Calculated properties

Within DFT-PBEsol, Zn2HgCdTe4 in Cm ((001) plane strained biaxially by -1%) is found to have a total energy per atom referenced to zero strain of 1.525 meV/atom and a mean in-plane stress σ∥ (positive = tensile) of -0.654 GPa.
Within DFT (r2SCAN), Na3ClBr2 in P-3m1 is found to have a C13 of 16.05 GPa, a C33 of 39.25 GPa, a C44 of 17.32 GPa, a Poisson's ratio (Hill) of 0.247, a polycrystalline longitudinal elastic wave velocity vl of 3.835 km/s and an aggregate shear-wave velocity VS of 2.223 km/s.